- Ca$_{2}$SnS$_{4}$ in Pbam, no. 55, neutral Ca vacancy, 28-atom cell: PBEsol (remark: doubtful: the moment doesn't fit the electron count, so bands are partly filled on this k-mesh) calculated widest gap in the density of states around E$_{F}$ 0.612 eV, calculated HOMO-LUMO gap 0.000 eV [observed: undoped Ca2SnS4 (orthorhombic): band gap 2.32 eV]
- (100)-oriented MgNiIn surface in Pnma, no. 62, 17.0 Å film: r2SCAN mean nearest-neighbour (NN) spacing 2.550 angstrom, distance between the top and bottom atomic planes of the slab 15.26 angstrom, shortest interatomic distance 2.466 angstrom